Relaxed structures from a DFT study of interstitial O near the interface of orthorhombic HfO2(100) on amorphous SiO2

They can include metastable forms and reference structures, such as a clean host or a free molecule. Learned potentials proposed many of the starting structures, and made any amorphous part.

A periodic cell (Hf50O175Si37, charge -2), relaxed in r2SCAN:
262
Lattice="11.2608 0 0 0.0512 11.2991 0 0 0 25.829" pbc="T T T"
O 9.636 7.967 0.021
O 11.159 10.199 0.019
O 6.692 1.068 0.124
O 2.874 6.003 0.166
O 4.93 7.617 0.226
O 9.264 1.897 0.286
O 0.346 6.767 0.327
O 7.229 8.833 0.272
O 4.85 4.145 0.398
O 2.44 10.908 0.389
Hf 2.38 1.833 0.961
Hf 9.068 4.111 0.964
Hf 1.095 4.967 1.004
Hf 3.539 9.298 1.127
Hf 11.238 8.571 1.208
Hf 5.855 2.793 1.346
Hf 4.612 5.856 1.321
Hf 6.793 10.686 1.26
Hf 10.411 0.603 1.44
Hf 8.184 7.367 1.424
O 8.743 10.695 1.73
O 4.204 1.595 1.775
O 10.861 3.676 1.839
O 6.555 6.165 1.87
O 1.846 8.407 1.885
O 0.94 1.076 2.443
O 7.652 3.307 2.401
O 2.004 3.375 2.431
O 5.306 10.032 2.398
O 3.16 5.552 2.642
O 8.854 5.572 2.576
O 9.881 7.887 2.568
O 6.435 1.004 2.692
O 4.14 7.857 2.656
O 10.981 10.185 2.663
O 0.697 6.092 2.944
O 5.267 4.01 3.003
O 7.468 8.608 2.997
O 3.007 10.655 3.009
O 9.749 1.608 3.09
Hf 4.589 0.502 3.617
Hf 0.252 2.83 3.627
Hf 2.403 7.3 3.639
Hf 7.04 5.078 3.67
Hf 9.228 9.647 3.726
Hf 7.891 1.793 3.999
Hf 3.402 4.053 4.021
Hf 5.628 8.545 3.986
Hf 1.25 10.831 3.989
Hf 10.252 6.256 4.052
O 3.466 1.949 4.45
O 10.289 4.187 4.513
O 5.8 6.483 4.465
O 1.233 8.76 4.493
O 8.006 11.024 4.489
O 0.483 1.281 5.02
O 7.243 3.525 5.03
O 5.019 10.302 5.013
O 2.741 5.806 5.097
O 9.508 8.064 5.055
O 1.667 3.535 5.205
O 8.447 5.746 5.22
O 3.907 8.04 5.239
O 10.645 10.344 5.222
O 6.103 1.282 5.267
O 9.09 1.961 5.681
O 4.617 4.229 5.711
O 0.188 6.534 5.707
O 6.886 8.765 5.706
O 2.434 11.041 5.712
Hf 2.293 1.792 6.291
Hf 4.547 6.326 6.289
Hf 11.296 8.621 6.291
Hf 6.786 10.857 6.276
Hf 9.094 3.971 6.352
Hf 10.299 0.616 6.621
Hf 8.071 7.351 6.597
Hf 3.597 9.627 6.633
Hf 5.795 2.856 6.657
Hf 1.373 5.153 6.656
O 10.96 4.05 7.106
O 6.382 6.107 7.06
O 1.894 8.483 7.117
O 8.609 10.724 7.114
O 4.102 1.686 7.205
O 0.802 1.151 7.58
O 9.847 7.936 7.646
O 5.342 10.205 7.636
O 7.532 3.459 7.673
O 3.155 5.636 7.677
O 8.77 5.621 7.83
O 4.276 7.936 7.848
O 10.981 10.189 7.766
O 6.52 1.163 7.896
O 2.001 3.373 7.896
O 9.691 2.123 8.137
O 7.448 8.213 8.348
O 5.215 3.913 8.422
O 0.753 6.229 8.354
O 3.022 10.744 8.367
Hf 0.182 2.921 8.885
Hf 6.914 5.213 8.891
Hf 2.517 7.374 8.884
Hf 8.967 9.735 8.945
Hf 4.78 0.54 8.984
Hf 1.156 10.749 9.129
Hf 10.134 6.447 9.181
Hf 7.907 1.97 9.29
Hf 3.424 3.974 9.351
Hf 5.708 8.684 9.357
O 1.213 8.679 9.64
O 7.056 10.316 9.574
O 8.983 0.345 9.67
O 5.631 6.506 9.691
O 10.293 4.357 9.825
O 3.504 1.89 9.943
O 0.506 1.227 10.063
O 2.713 5.765 10.237
O 9.44 8.156 10.276
O 7.241 3.715 10.393
O 8.358 5.946 10.394
O 10.738 10.215 10.355
O 6.197 1.384 10.542
O 3.829 8.093 10.523
O 4.734 10.413 10.473
O 1.586 3.497 10.596
O 11.231 6.546 11.008
O 4.605 4.21 11.067
O 2.115 10.818 11.111
O 9.06 2.257 11.212
O 6.624 8.623 11.23
Hf 4.469 6.342 11.441
Hf 0.116 8.613 11.444
Hf 9.984 0.429 11.515
Hf 2.14 1.527 11.457
Hf 9.016 4.261 11.476
Hf 6.571 10.776 11.605
Hf 1.215 5.243 11.799
Hf 8.163 7.483 11.899
Hf 5.924 3.001 12.076
O 6.35 6.14 12.237
Hf 3.357 9.521 12.157
O 8.411 10.854 12.217
O 1.829 8.237 12.285
O 10.825 3.988 12.494
O 0.299 1.483 12.586
O 2.981 5.765 12.779
O 3.457 0.971 12.893
O 9.86 8.138 12.907
O 10.91 10.328 12.91
O 8.763 5.739 13.002
O 6.059 1.194 13.056
O 5.14 10.281 13.144
O 1.912 3.283 13.224
O 7.485 3.699 13.246
O 4.614 7.603 13.202
Si 0.301 2.87 13.375
O 4.569 3.379 13.588
Si 6.068 7.052 13.631
Si 4.755 0.473 13.743
O 0.788 5.853 13.738
O 7.291 8.062 13.689
Si 10.297 9.286 13.982
Si 7.808 5.052 14.15
O 2.722 9.887 14.096
Si 3.172 3.522 14.335
Si 2.273 6.131 14.261
O 6.454 5.832 14.692
O 0.31 8.76 14.822
O 11.034 2.711 14.851
O 2.9 4.902 15.129
O 2.531 7.445 15.141
Si 1.907 8.946 15.089
O 9.17 9.633 15.106
O 4.741 0.696 15.374
O 2.827 2.372 15.445
O 8.742 4.926 15.474
O 0.389 0.312 15.952
Si 11.045 1.782 16.163
Si 4.072 1.848 16.321
O 9.498 7.352 16.408
O 5.016 3.178 16.512
O 9.486 1.592 16.565
Si 9.205 8.944 16.581
O 1.853 9.537 16.637
Si 9.409 5.766 16.688
O 10.813 5.04 17.07
Si 0.608 10.452 17.096
O 0.558 2.628 17.309
O 7.463 3.105 17.268
O 7.786 9.147 17.405
O 10.452 9.661 17.365
Si 6.004 3.609 17.708
O 3.655 1.417 17.843
Si 8.659 2.192 17.807
Si 11.059 3.811 18.107
O 6.066 5.181 18.129
O 8.612 5.581 18.073
O 0.945 11.266 18.468
O 8.008 0.973 18.636
O 9.69 3.109 18.673
Si 7.07 8.912 18.863
O 5.545 2.772 19.016
Si 7.323 5.815 18.974
O 5.452 9.048 19.15
Si 4.238 1.867 19.303
O 0.679 4.296 19.348
O 7.308 7.384 19.29
O 1.266 6.884 19.676
Si 8.422 0.105 19.928
O 7.775 9.953 19.885
Si 0.342 10.93 19.926
O 10.052 11.273 19.982
O 4.705 0.552 20.096
O 0.525 9.349 20.078
O 3.287 2.672 20.365
O 7.462 5.061 20.392
Si 1.162 5.42 20.368
O 3.071 8.72 20.388
Si 1.537 8.218 20.562
Si 4.682 8.78 20.576
O 2.635 5.106 20.919
O 0.987 0.46 21.109
O 7.99 0.917 21.232
O 5.08 4.36 21.191
O 5.184 7.432 21.323
Si 3.568 3.905 21.42
Si 4.684 0.191 21.679
Si 6.582 4.628 21.672
O 0.179 5.506 21.656
O 5.069 9.921 21.666
O 1.072 7.92 22.087
O 7.232 3.277 22.246
O 3.259 0.444 22.33
Si 7.241 1.681 22.405
Si 1.687 0.674 22.539
O 5.743 1.087 22.505
O 6.503 5.782 22.807
Si 0.453 6.602 22.829
Si 5.452 7.021 22.875
O 3.378 3.666 23.015
O 1.39 2.153 23.125
O 4.074 6.669 23.619
O 1.238 10.888 23.642
O 10.352 6.756 23.673
O 6.15 8.223 23.73
O 8.085 1.402 23.757
O 1.619 6.188 23.844
Si 2.507 2.851 24.129
Si 2.822 6.944 24.656
O 3.301 1.722 24.94
O 2.655 8.475 25.135
Si 5.851 8.664 25.245
Si 1.141 11.052 25.236
Si 7.894 1.917 25.257
Si 10.144 6.423 25.27
O 1.87 3.574 25.487
O 10.639 4.781 25.517
O 7.405 3.418 25.599
O 5.179 10.09 25.618
O 0.574 1.221 25.744
O 8.591 5.876 25.8

A periodic cell (Hf50O175Si37, charge -2), relaxed in r2SCAN:
262
Lattice="11.2608 0 0 0.0512 11.2991 0 0 0 25.829" pbc="T T T"
O 9.636 7.967 0.021
O 11.159 10.199 0.019
O 6.692 1.067 0.124
O 2.874 6.003 0.166
O 4.93 7.617 0.226
O 9.264 1.897 0.286
O 0.346 6.767 0.327
O 7.229 8.833 0.272
O 4.85 4.145 0.398
O 2.44 10.908 0.389
Hf 2.38 1.833 0.961
Hf 9.068 4.111 0.964
Hf 1.095 4.967 1.004
Hf 3.539 9.298 1.127
Hf 11.239 8.571 1.208
Hf 5.855 2.793 1.347
Hf 4.612 5.856 1.321
Hf 6.793 10.686 1.26
Hf 10.411 0.603 1.44
Hf 8.184 7.367 1.424
O 8.743 10.695 1.73
O 4.204 1.595 1.776
O 10.861 3.676 1.839
O 6.555 6.165 1.871
O 1.846 8.407 1.886
O 0.941 1.076 2.444
O 7.652 3.307 2.401
O 2.004 3.376 2.431
O 5.307 10.032 2.398
O 3.161 5.552 2.642
O 8.854 5.572 2.577
O 9.881 7.887 2.568
O 6.436 1.004 2.692
O 4.141 7.857 2.656
O 10.982 10.185 2.663
O 0.698 6.093 2.945
O 5.268 4.01 3.004
O 7.469 8.608 2.997
O 3.008 10.655 3.01
O 9.749 1.608 3.09
Hf 4.589 0.502 3.617
Hf 0.252 2.83 3.627
Hf 2.403 7.3 3.64
Hf 7.04 5.078 3.67
Hf 9.228 9.647 3.726
Hf 7.891 1.793 3.999
Hf 3.402 4.053 4.021
Hf 5.629 8.545 3.987
Hf 1.25 10.831 3.989
Hf 10.252 6.256 4.052
O 3.466 1.949 4.451
O 10.29 4.188 4.513
O 5.801 6.484 4.465
O 1.233 8.76 4.493
O 8.006 11.024 4.489
O 0.484 1.281 5.021
O 7.243 3.525 5.031
O 5.019 10.303 5.014
O 2.742 5.806 5.097
O 9.508 8.064 5.055
O 1.667 3.535 5.206
O 8.447 5.747 5.22
O 3.908 8.041 5.239
O 10.645 10.344 5.223
O 6.103 1.282 5.267
O 9.09 1.961 5.682
O 4.617 4.23 5.712
O 0.188 6.534 5.707
O 6.886 8.765 5.706
O 2.434 11.042 5.713
Hf 2.293 1.792 6.291
Hf 4.547 6.326 6.289
Hf 11.297 8.621 6.291
Hf 6.786 10.857 6.276
Hf 9.094 3.971 6.352
Hf 10.299 0.616 6.621
Hf 8.071 7.351 6.597
Hf 3.597 9.627 6.633
Hf 5.795 2.856 6.658
Hf 1.373 5.153 6.656
O 10.96 4.05 7.106
O 6.383 6.107 7.061
O 1.894 8.483 7.117
O 8.609 10.724 7.115
O 4.102 1.686 7.205
O 0.802 1.151 7.58
O 9.847 7.936 7.646
O 5.342 10.205 7.637
O 7.532 3.459 7.673
O 3.155 5.636 7.678
O 8.77 5.621 7.831
O 4.276 7.936 7.848
O 10.981 10.189 7.766
O 6.52 1.163 7.896
O 2.002 3.373 7.896
O 9.692 2.123 8.137
O 7.448 8.213 8.348
O 5.215 3.913 8.423
O 0.754 6.229 8.355
O 3.022 10.744 8.367
Hf 0.182 2.92 8.885
Hf 6.914 5.213 8.891
Hf 2.517 7.374 8.885
Hf 8.967 9.735 8.946
Hf 4.78 0.54 8.984
Hf 1.156 10.749 9.129
Hf 10.134 6.447 9.181
Hf 7.907 1.97 9.291
Hf 3.424 3.974 9.351
Hf 5.708 8.684 9.357
O 1.214 8.678 9.64
O 7.056 10.315 9.575
O 8.983 0.345 9.67
O 5.631 6.506 9.691
O 10.293 4.357 9.825
O 3.505 1.89 9.944
O 0.507 1.227 10.063
O 2.714 5.765 10.238
O 9.44 8.156 10.277
O 7.241 3.715 10.393
O 8.358 5.946 10.394
O 10.738 10.215 10.355
O 6.198 1.383 10.542
O 3.829 8.092 10.524
O 4.734 10.413 10.473
O 1.586 3.496 10.596
O 11.231 6.546 11.008
O 4.605 4.21 11.067
O 2.115 10.818 11.111
O 9.061 2.256 11.212
O 6.624 8.623 11.231
Hf 4.469 6.342 11.441
Hf 0.116 8.613 11.444
Hf 9.984 0.429 11.515
Hf 2.141 1.527 11.457
Hf 9.016 4.261 11.476
Hf 6.571 10.776 11.605
Hf 1.216 5.243 11.8
Hf 8.163 7.483 11.899
Hf 5.924 3.001 12.076
O 6.35 6.139 12.237
Hf 3.357 9.521 12.157
O 8.411 10.854 12.217
O 1.829 8.237 12.285
O 10.825 3.988 12.494
O 0.299 1.483 12.586
O 2.981 5.765 12.779
O 3.457 0.971 12.893
O 9.86 8.138 12.908
O 10.91 10.328 12.91
O 8.763 5.739 13.002
O 6.059 1.194 13.056
O 5.14 10.281 13.144
O 1.912 3.283 13.224
O 7.486 3.699 13.246
O 4.614 7.602 13.202
Si 0.301 2.87 13.374
O 4.569 3.378 13.588
Si 6.069 7.051 13.631
Si 4.756 0.472 13.743
O 0.787 5.853 13.738
O 7.291 8.061 13.69
Si 10.297 9.286 13.982
Si 7.808 5.052 14.15
O 2.721 9.887 14.096
Si 3.172 3.522 14.335
Si 2.273 6.131 14.261
O 6.454 5.831 14.692
O 0.309 8.76 14.822
O 11.034 2.712 14.851
O 2.901 4.902 15.129
O 2.53 7.445 15.141
Si 1.906 8.946 15.089
O 9.169 9.633 15.106
O 4.74 0.696 15.374
O 2.827 2.372 15.445
O 8.743 4.925 15.474
O 0.388 0.312 15.952
Si 11.045 1.783 16.162
Si 4.072 1.848 16.321
O 9.497 7.352 16.408
O 5.015 3.178 16.512
O 9.485 1.593 16.564
Si 9.204 8.945 16.58
O 1.852 9.537 16.637
Si 9.409 5.766 16.688
O 10.813 5.041 17.07
Si 0.607 10.453 17.096
O 0.558 2.628 17.308
O 7.462 3.106 17.267
O 7.785 9.148 17.404
O 10.451 9.662 17.365
Si 6.003 3.609 17.708
O 3.655 1.417 17.843
Si 8.658 2.193 17.807
Si 11.058 3.812 18.107
O 6.065 5.181 18.128
O 8.611 5.581 18.072
O 0.944 11.267 18.468
O 8.008 0.974 18.635
O 9.689 3.11 18.672
Si 7.069 8.912 18.863
O 5.544 2.773 19.016
Si 7.322 5.816 18.973
O 5.451 9.048 19.149
Si 4.238 1.867 19.303
O 0.678 4.296 19.348
O 7.307 7.384 19.289
O 1.266 6.884 19.676
Si 8.421 0.106 19.927
O 7.774 9.954 19.884
Si 0.341 10.93 19.925
O 10.052 11.272 19.983
O 4.705 0.552 20.095
O 0.525 9.349 20.076
O 3.287 2.672 20.365
O 7.461 5.062 20.391
Si 1.161 5.421 20.368
O 3.07 8.721 20.388
Si 1.536 8.219 20.561
Si 4.681 8.781 20.576
O 2.635 5.106 20.919
O 0.987 0.46 21.109
O 7.989 0.917 21.231
O 5.079 4.36 21.19
O 5.184 7.433 21.322
Si 3.567 3.905 21.42
Si 4.684 0.191 21.679
Si 6.582 4.628 21.672
O 0.178 5.506 21.656
O 5.069 9.921 21.665
O 1.071 7.921 22.087
O 7.232 3.277 22.246
O 3.258 0.444 22.33
Si 7.241 1.681 22.405
Si 1.687 0.674 22.538
O 5.742 1.088 22.505
O 6.502 5.783 22.806
Si 0.453 6.603 22.829
Si 5.452 7.022 22.875
O 3.377 3.666 23.014
O 1.39 2.153 23.125
O 4.074 6.67 23.619
O 1.239 10.888 23.642
O 10.352 6.756 23.674
O 6.15 8.223 23.73
O 8.085 1.403 23.757
O 1.619 6.189 23.844
Si 2.507 2.851 24.129
Si 2.822 6.944 24.657
O 3.301 1.722 24.94
O 2.655 8.475 25.135
Si 5.851 8.664 25.245
Si 1.141 11.052 25.237
Si 7.894 1.917 25.257
Si 10.144 6.423 25.27
O 1.87 3.574 25.487
O 10.639 4.781 25.517
O 7.405 3.418 25.599
O 5.179 10.09 25.618
O 0.574 1.221 25.745
O 8.592 5.876 25.8

A periodic cell (Hf50O175Si37, charge -2), relaxed in r2SCAN:
262
Lattice="11.2608 0 0 0.0512 11.2991 0 0 0 25.829" pbc="T T T"
O 11.137 10.23 -0.001
O 2.886 6.007 0.144
O 6.709 1.066 0.169
O 4.936 7.631 0.205
O 9.273 1.907 0.291
O 0.354 6.768 0.294
O 7.238 8.851 0.268
O 4.858 4.135 0.412
O 2.428 10.906 0.363
Hf 2.392 1.837 0.963
Hf 9.073 4.113 0.965
Hf 1.104 4.972 0.994
Hf 3.534 9.296 1.087
Hf 11.249 8.583 1.157
Hf 4.616 5.865 1.303
Hf 6.811 10.68 1.29
Hf 5.86 2.786 1.372
Hf 8.196 7.379 1.397
Hf 10.417 0.621 1.45
O 8.76 10.706 1.748
O 4.218 1.573 1.767
O 10.871 3.68 1.834
O 6.56 6.189 1.855
O 1.844 8.413 1.857
O 0.953 1.079 2.437
O 7.667 3.301 2.419
O 2.014 3.371 2.436
O 5.295 10.017 2.374
O 9.895 7.898 2.506
O 3.17 5.542 2.623
O 8.863 5.581 2.554
O 4.119 7.844 2.613
O 11.01 10.185 2.644
O 6.44 0.989 2.766
O 0.72 6.103 2.906
O 5.284 3.995 3.008
O 7.484 8.636 2.999
O 3.013 10.65 2.987
O 9.763 1.612 3.11
Hf 4.568 0.467 3.614
Hf 0.256 2.839 3.627
Hf 7.042 5.088 3.648
Hf 2.401 7.297 3.624
Hf 9.291 9.64 3.72
Hf 5.603 8.513 3.933
Hf 3.434 4.066 4.024
Hf 10.283 6.264 4.003
Hf 1.254 10.838 3.988
Hf 7.904 1.798 4.07
O 3.534 1.968 4.449
O 5.711 6.42 4.399
O 10.312 4.237 4.502
O 1.222 8.753 4.469
O 8.108 11.027 4.527
O 0.536 1.294 4.994
O 7.257 3.563 5.038
O 9.604 8.015 4.965
O 5.088 10.314 5.011
O 2.748 5.804 5.084
O 1.678 3.543 5.199
O 8.425 5.827 5.183
O 3.876 8.06 5.213
O 10.697 10.394 5.227
O 6.299 1.243 5.444
O 9.207 2.091 5.703
O 4.634 4.232 5.73
O 0.212 6.514 5.699
O 6.664 8.559 5.683
O 2.504 11.043 5.675
Hf 2.298 1.803 6.251
Hf 9.066 4.112 6.295
Hf 4.585 6.327 6.255
Hf 11.286 8.632 6.254
Hf 6.982 10.642 6.283
Hf 1.372 5.135 6.646
Hf 8.119 7.452 6.617
Hf 3.685 9.649 6.606
Hf 10.289 0.701 6.663
Hf 5.82 2.826 6.686
O 8.635 9.475 6.686
O 10.919 4 7.149
O 6.396 6.171 7.093
O 1.888 8.552 7.108
O 4.061 1.706 7.181
O 0.847 1.128 7.548
O 8.381 0.244 7.599
O 7.624 3.409 7.661
O 3.16 5.676 7.658
O 10.022 7.818 7.705
O 5.476 10.212 7.69
O 8.755 5.664 7.822
O 4.262 7.968 7.842
O 10.929 10.221 7.775
O 2.03 3.392 7.906
O 6.269 1.375 8.17
O 5.221 4.002 8.41
O 0.805 6.183 8.379
O 3.061 10.736 8.353
O 9.862 1.9 8.468
O 7.467 8.336 8.496
Hf 9.101 9.689 8.729
Hf 2.487 7.407 8.844
Hf 0.247 2.957 8.949
Hf 6.92 5.191 8.877
Hf 4.649 0.619 9.005
Hf 1.189 10.798 9.102
Hf 7.949 1.762 9.234
Hf 10.179 6.418 9.198
Hf 3.442 4.059 9.335
Hf 5.653 8.653 9.336
O 1.203 8.74 9.629
O 5.633 6.544 9.691
O 10.326 4.367 9.863
O 0.723 1.262 10.036
O 3.542 1.992 10.019
O 8.254 11.135 10.086
O 2.725 5.828 10.242
O 9.539 8.198 10.233
O 5.081 10.422 10.322
O 10.693 10.392 10.311
O 7.265 3.677 10.357
O 8.379 5.957 10.374
O 3.851 8.16 10.541
O 1.61 3.557 10.634
O 6.197 1.405 10.728
O 11.273 6.6 11.016
O 6.901 8.897 11.042
O 9.107 2.179 11.125
O 4.634 4.283 11.069
O 2.255 10.824 11.085
Hf 8.979 4.23 11.434
Hf 4.445 6.366 11.439
Hf 0.119 8.691 11.395
Hf 2.159 1.559 11.494
Hf 9.868 0.381 11.654
Hf 6.701 10.912 11.731
Hf 1.196 5.271 11.825
Hf 8.211 7.533 11.813
Hf 5.902 2.999 12.069
O 6.371 6.315 12.149
O 1.805 8.264 12.296
Hf 3.35 9.499 12.251
O 10.791 3.985 12.498
O 0.256 1.471 12.554
O 8.419 11.046 12.687
O 2.971 5.794 12.807
O 8.765 5.767 12.948
O 9.876 8.154 12.871
O 10.958 10.299 12.91
O 3.444 0.964 12.958
O 5.16 10.328 13.128
O 6.061 1.258 13.204
O 1.871 3.251 13.25
O 7.466 3.749 13.2
O 4.612 7.685 13.175
Si 0.255 2.852 13.365
O 4.517 3.391 13.574
Si 6.098 7.172 13.565
O 7.3 8.2 13.577
Si 4.755 0.491 13.799
O 0.77 5.843 13.769
Si 10.314 9.261 13.987
Si 7.811 5.105 14.097
O 2.732 9.856 14.163
Si 2.256 6.108 14.295
Si 3.14 3.492 14.353
O 6.474 5.938 14.606
O 10.971 2.658 14.833
O 0.315 8.726 14.834
Si 1.901 8.912 15.143
O 9.19 9.606 15.11
O 2.867 4.869 15.153
O 2.534 7.416 15.179
O 4.702 0.649 15.437
O 8.707 4.943 15.442
O 2.812 2.348 15.47
O 0.375 0.279 15.945
Si 11.023 1.749 16.157
Si 4.049 1.827 16.358
O 9.492 7.338 16.412
O 5.011 3.148 16.528
O 9.477 1.546 16.596
Si 9.202 8.93 16.587
Si 9.393 5.75 16.67
O 1.83 9.509 16.683
O 10.795 5.014 17.032
Si 0.587 10.443 17.114
O 0.552 2.615 17.277
O 7.465 3.081 17.286
O 7.777 9.137 17.396
O 10.437 9.646 17.387
Si 6.003 3.58 17.721
Si 8.662 2.172 17.834
O 3.625 1.418 17.881
Si 11.063 3.8 18.082
O 6.061 5.155 18.131
O 8.603 5.553 18.057
O 0.911 11.29 18.465
O 8.011 0.968 18.681
O 9.706 3.098 18.674
Si 7.073 8.896 18.86
O 5.545 2.751 19.033
Si 7.322 5.794 18.967
O 5.46 9.045 19.153
Si 4.233 1.857 19.333
O 0.705 4.305 19.3
O 7.307 7.364 19.269
O 1.282 6.89 19.658
O 7.794 9.92 19.885
Si 0.347 10.942 19.936
Si 8.423 0.079 19.959
O 10.053 11.255 20.026
O 4.699 0.536 20.114
O 0.565 9.364 20.073
Si 1.179 5.42 20.338
O 3.293 2.664 20.399
O 7.474 5.048 20.387
O 3.094 8.704 20.402
Si 1.555 8.216 20.558
Si 4.703 8.773 20.586
O 2.651 5.107 20.898
O 1.002 0.493 21.096
O 5.091 4.364 21.191
O 7.971 0.861 21.272
O 5.222 7.425 21.319
Si 3.579 3.915 21.43
O 0.191 5.492 21.622
Si 4.682 0.177 21.699
Si 6.597 4.617 21.672
O 5.088 9.912 21.679
O 1.068 7.91 22.073
O 7.241 3.257 22.234
O 3.253 0.411 22.346
Si 7.231 1.664 22.425
Si 1.688 0.689 22.535
O 5.725 1.092 22.525
O 6.527 5.77 22.808
Si 0.461 6.581 22.806
Si 5.481 7.014 22.874
O 3.394 3.691 23.025
O 1.412 2.173 23.115
O 4.093 6.668 23.602
O 10.358 6.722 23.645
O 1.204 10.914 23.629
O 6.179 8.217 23.726
O 8.068 1.394 23.781
O 1.636 6.172 23.813
Si 2.524 2.862 24.131
Si 2.831 6.938 24.629
O 3.311 1.726 24.936
O 2.655 8.471 25.099
Si 10.148 6.415 25.247
Si 5.863 8.68 25.232
Si 1.124 11.079 25.225
Si 7.895 1.918 25.279
O 1.886 3.582 25.487
O 10.642 4.777 25.513
O 7.402 3.418 25.612
O 5.188 10.103 25.599
O 0.579 1.248 25.745
O 8.596 5.876 25.788
O 9.641 7.966 25.801
